{"compound": "rhombohedral Li3Tl3CdBr8 (lithium thallium cadmium bromide)", "space_group": "R-3m", "method": "r2SCAN+rVV10", "thallium 6s occupation number per atom": 1.9, "centroid of the occupied Tl 6s PDOS (E_VBM = 0) [eV]": -3.84, "thallium 6p occupation number per atom": 0.8, "cadmium 4d occupation number per atom": 10, "centroid of the occupied Cd 4d PDOS (E_VBM = 0) [eV]": -7.69, "bromine 4p occupation number per atom": 5.6}
{"compound": "monoclinic SnY6Te3S2", "space_group": "C2/m", "method": "r2SCAN+rVV10", "tellurium 5s occupation number per atom": 1.6, "Te 5s-band center vs. E_F (occupied states) [eV]": -12.51, "tellurium 5p occupation number per atom": 4.6, "Te 5p-band center vs. E_F (occupied states) [eV]": -4.14, "sulfur 3p occupation number per atom": 4.6, "S 3p-band center vs. E_F (occupied states) [eV]": -5.46}
{"compound": "cubic MnRh2Zn intermetallic", "space_group": "Fm-3m", "method": "r2SCAN", "manganese 3d occupation number per atom": 5.5, "Mn 3d-band center vs. E_F (occupied states) [eV]": -2.74, "rhodium 4d occupation number per atom": 8.6, "Rh 4d-band center vs. E_F (occupied states) [eV]": -2.41, "zinc 3d occupation number per atom": 10, "Zn 3d-band center vs. E_F (occupied states) [eV]": -6.84}
{"compound": "orthorhombic Cr2CoIr5 intermetallic", "space_group": "Amm2", "method": "r2SCAN", "chromium 3d occupation number per atom": 5.0, "Cr 3d-band center vs. E_F (occupied states) [eV]": -2.55, "cobalt 3d occupation number per atom": 7.6, "Co 3d-band center vs. E_F (occupied states) [eV]": -2.91, "iridium 5d occupation number per atom": 7.9, "Ir 5d-band center vs. E_F (occupied states) [eV]": -3.91}
{"compound": "tetragonal Y2Pd3CuAl4 intermetallic", "space_group": "P-4m2", "method": "r2SCAN", "yttrium 4d occupation number per atom": 1.9, "Y 4d-band center vs. E_F (occupied states) [eV]": -2.21, "palladium 4d occupation number per atom": 9.3, "Pd 4d-band center vs. E_F (occupied states) [eV]": -3.86, "copper 3d occupation number per atom": 9.7, "Cu 3d-band center vs. E_F (occupied states) [eV]": -3.40}
{"compound": "Ba2Cu2NpSe5", "space_group": "C2/m", "method": "r2SCAN+rVV10", "barium 5p occupation number per atom": 6.0, "centroid of the occupied Ba 5p PDOS (E_VBM = 0) [eV]": -12.97, "copper 3d occupation number per atom": 9.7, "centroid of the occupied Cu 3d PDOS (E_VBM = 0) [eV]": -2.03, "neptunium 6d occupation number per atom": 2.4, "neptunium 5f occupation number per atom": 4.0}
{"compound": "orthorhombic MgNpO4 (magnesium neptunium oxide)", "space_group": "Cmmm", "method": "r2SCAN+U", "neptunium 6d occupation number per atom": 1.6, "centroid of the occupied Np 6d PDOS (E_VBM = 0) [eV]": -3.61, "neptunium 5f occupation number per atom": 3.5, "centroid of the occupied Np 5f PDOS (E_VBM = 0) [eV]": -1.65, "oxygen 2p occupation number per atom": 4.7, "centroid of the occupied O 2p PDOS (E_VBM = 0) [eV]": -2.50}
{"compound": "tetragonal LaZn11 intermetallic", "space_group": "I4_1/amd", "method": "r2SCAN", "lanthanum 5d occupation number per atom": 3.3, "La 5d-band center vs. E_F (occupied states) [eV]": -2.51, "lanthanum 4f occupation number per atom": 0.2, "La 4f-band center vs. E_F (occupied states) [eV]": -1.73, "zinc 3d occupation number per atom": 10, "Zn 3d-band center vs. E_F (occupied states) [eV]": -7.97}